gallium zinc oxide (amorphous, 2 Ga per 1 Zn), O atom (bonded to 2 Ga and 2 Zn; 2.95 Å from the defect) at an O vacancy holding one H (charge -1; as H on metal; the missing O was bonded to 3 Ga; nearest metals Ga at 1.2 Å, Ga at 1.8 Å, Ga at 2.8 Å, Ga at 2.9 Å and Zn at 3.5 Å) by r2SCAN meta-GGA (remark: not checked against measurements; a learned potential made the glass; metals trap two of the electrons; without the cell's charged background, about 0.2 eV higher per unit of positive charge; with the core hole its sign may differ) => initial-state O 1s core-level binding energy shift relative to the O average in the defect-free film 0.04 eV, change in the atom's initial-state O 1s binding energy on introducing the defect -0.29 eV
gallium zinc oxide (amorphous, 1 Ga per 1 Zn), O atom (bonded to 1 Ga and 3 Zn; 2.84 Å from the defect) at an O vacancy (charge 0; the missing O was bonded to 1 Ga and 2 Zn; nearest metals Ga at 1.5 Å, Zn at 1.8 Å, Zn at 2.1 Å, Ga at 2.8 Å and Ga at 3.3 Å) by r2SCAN meta-GGA (remark: not checked against measurements; a learned potential made the glass; with the core hole its sign may differ) => initial-state O 1s core-level binding energy shift relative to the O average in the defect-free film 0.61 eV, change in the atom's initial-state O 1s binding energy on introducing the defect 0.27 eV
amorphous In-Ga-Zn oxide (In:Ga:Zn = 2:1:1), O atom (bonded to 2 In, 1 Ga and 1 Zn; 2.86 Å from the defect) at interstitial H (charge -1; as H on metal; nearest metals In at 1.8 Å, In at 2.1 Å, In at 2.8 Å, Ga at 3.1 Å and In at 3.2 Å) by r2SCAN meta-GGA (remark: not checked against measurements; a learned potential made the glass; usually not the lowest form at this charge; without the cell's charged background, about 0.2 eV higher per unit of positive charge; with the core hole its sign may differ) => initial-state O 1s core-level binding energy shift relative to the O average in the defect-free film 0.29 eV, change in the atom's initial-state O 1s binding energy on introducing the defect -0.10 eV
amorphous phase of In-Ga-Zn-O with 2:1:3 cation stoichiometry, O atom (bonded to 2 In and 1 Zn; 2.95 Å from the defect) at interstitial H (charge -1; as H on metal; nearest metals Zn at 1.7 Å, In at 1.8 Å, Zn at 2.7 Å, Zn at 2.8 Å and Zn at 3.0 Å) by r2SCAN meta-GGA (remark: not checked against measurements; a learned potential made the glass; usually not the lowest form at this charge; includes a lasting rearrangement of the glass; without the cell's charged background, about 0.2 eV higher per unit of positive charge; with the core hole its sign may differ) => initial-state O 1s core-level binding energy shift relative to the O average in the defect-free film -0.63 eV, change in the atom's initial-state O 1s binding energy on introducing the defect -0.10 eV
amorphous In-Zn oxide (In:Zn = 1:3), O vacancy holding one H (charge -1; with two electrons trapped on metals) by r2SCAN meta-GGA (remark: not checked against measurements; a learned potential made the glass; without the cell's charged background, about 0.2 eV higher per unit of positive charge; with the core hole its sign may differ; most sites may ionize in a larger cell; some sites aren't minima in HSE06; some sites include a lasting rearrangement of the glass; most sites are probably less stable than at charge +1) => defect-induced change in the average initial-state 1s binding energy of the same oxygen atoms within 4 Å of the defect (mean across 27 sites) -0.08 eV, initial-state O 1s core-level shift (CLS) in binding energy, averaged over O within a 4 Å radius of the defect versus the same atoms in the pristine host, lowest among 27 defect sites -0.18 eV, initial-state O 1s BE shift (avg. over O within 4 Å of the defect vs. same atoms without it, max. of 27 sites) 0.09 eV
amorphous phase of In-Ga-Zn-O with 1:4:1 cation stoichiometry, O atom (bonded to 2 Ga and 2 Zn; 3.67 Å from the defect) at an O vacancy (charge 0; the missing O was bonded to 3 Ga and 1 Zn; nearest metals Ga at 1.4 Å, Ga at 1.8 Å, Ga at 2.4 Å, Zn at 2.5 Å and Ga at 3.7 Å) by r2SCAN meta-GGA (remark: not checked against measurements; a learned potential made the glass; with the core hole its sign may differ) => initial-state O 1s core-level binding energy shift relative to the O average in the defect-free film 0.55 eV, change in the atom's initial-state O 1s binding energy on introducing the defect 0.02 eV
gallium zinc oxide (amorphous, 5 Ga per 1 Zn), O atom (bonded to 3 Ga and 1 Zn; to 3 Ga without the defect; 3.63 Å from the defect) at an O vacancy (charge +2; the missing O was bonded to 3 Ga; nearest metals Ga at 1.8 Å, Ga at 1.9 Å, Ga at 2.6 Å, Ga at 3.2 Å and Ga at 3.3 Å) by r2SCAN meta-GGA (remark: not checked against measurements; a learned potential made the glass; includes a lasting rearrangement of the glass; without the cell's charged background, about 0.2 eV higher per unit of positive charge; with the core hole its sign may differ) => initial-state O 1s core-level binding energy shift relative to the O average in the defect-free film -0.21 eV, change in the atom's initial-state O 1s binding energy on introducing the defect -0.30 eV
amorphous In-Ga oxide (In:Ga = 1:5), O atom (bonded to 1 In and 3 Ga; 3.20 Å from the defect) at interstitial H (charge +1; as a hydroxyl; nearest metals Ga at 2.5 Å, In at 2.6 Å, Ga at 2.6 Å, Ga at 2.7 Å and In at 2.8 Å) by r2SCAN meta-GGA (remark: not checked against measurements; a learned potential made the glass; without the cell's charged background, about 0.2 eV higher per unit of positive charge; with the core hole its sign may differ) => initial-state O 1s core-level binding energy shift relative to the O average in the defect-free film 0.31 eV, change in the atom's initial-state O 1s binding energy on introducing the defect -0.03 eV